Simulation summary

compound; symmetry; system; theory; calculated direct gap E_g,dir [eV]
tetragonal HfZrO4 (HZO); #119; (1 0 0) surface, 6.0 Å thick film; HSE06@PBE; 5.820